Computed values

GaZnHf₄C₂ [No. 187]
functional: DFT-r2SCAN
electrons per atom (filled shells, Hf 5d): 3.0
band centre from the Fermi level (filled shells, Hf 5d): -2.64 eV
electrons per atom (filled shells, Zn 3d): 9.9
band centre from the Fermi level (filled shells, Zn 3d): -6.83 eV
electrons per atom (filled shells, Ga 4s): 1.2
band centre from the Fermi level (filled shells, Ga 4s): -5.89 eV

MnEuRbO₃ [No. 63]
functional: DFT-HSE06
calculated least direct gap: 1.74 eV